Simulation summary

When Hf₂Pd₂Ag₂InAl [P-4m2, tetragonal] is calculated with r²SCAN (remark: metallic, and in good metals electrons carry most of the heat), the bulk over shear modulus is 4.27, the longitudinal sound speed is 4.16 km/s, the transverse sound speed is 1.76 km/s, the mean sound speed is 1.98 km/s, the Debye temperature is 227 K and the minimum lattice thermal conductivity is 0.63 W/(m K).

We ran r²SCAN+U on MnSe2O5 [Pbcn] and found that its bulk over shear modulus is 2.14, its longitudinal sound speed is 4.75 km/s, its transverse sound speed is 2.55 km/s, its mean sound speed is 2.84 km/s, its Debye temperature is 348 K and its minimum lattice thermal conductivity is 0.93 W/(m K).

When SrP₂O₆ [P2₁/c, monoclinic] is calculated with r²SCAN, the bulk over shear modulus is 1.96, the longitudinal sound speed is 5.24 km/s, the transverse sound speed is 2.89 km/s, the mean sound speed is 3.22 km/s, the Debye temperature is 395 K and the minimum lattice thermal conductivity is 1.0 W/(m K).

When Ca₃La₅Te₈ [R-3m, rhombohedral] is calculated with r²SCAN+rVV10 (remark: metallic, and in good metals electrons carry most of the heat), the bulk over shear modulus is 1.91, the longitudinal sound speed is 3.94 km/s, the transverse sound speed is 2.19 km/s, the mean sound speed is 2.44 km/s, the Debye temperature is 226 K and the minimum lattice thermal conductivity is 0.45 W/(m K).